DFT results

Calculations on a sheet of NaTaOCl4 (space group C2/m, #12) (2-layer) with r²SCAN+rVV10 (remark: doubtful: the cells may differ in a second way, such as a distortion that only some of them made, so their differences needn't come from the stated change) yield a cleavage energy of 0.12 J/m2.
With DFT-PBEsol, we obtain for FeAlO4 (space group I41md, #109) (remark: not the ground state) a formation energy of -1.89 eV/atom.
With HISS, we obtain for the (010) surface of NbVC (space group C2/m) (6.0 Å film) (remark: doubtful: it includes the strain energy of another functional's geometry) a surface energy of 3.37 J/m2.
With PBEsol+D3(BJ), we obtain for a neutral F interstitial in SrCaGa4O8 (space group Imm2) (28-atom cell, from the pure elements) (remark: doubtful: it includes the strain energy of another functional's geometry) a formation energy of -1.06 eV.
With DFT-r2SCAN, we obtain for Rh6Mg4InGa (space group I4/mmm, #139) a theoretical band gap of 0.00 eV.
Calculations on a sheet of Ag2CrBr6 (space group R-3) (2 layers) with PBEsol+DMFT yield a largest lasting moment of a d shell in the paramagnet of 3.220 μB and a largest instantaneous moment of a d shell of 3.415 μB.
Calculations on a sheet of NbPo2H (space group R3m, #160) (3-layer) with HSE06+D3 yield a height between the outermost atoms of 19.02 Å and a mean spacing of the layers of 7.512 Å.
With DFT-r2SCAN, we obtain for the (11-20) facet of CdSn2As2 (space group R-3m, #166) (6.1 Å thick) a theoretical smallest direct gap of 0.366 eV.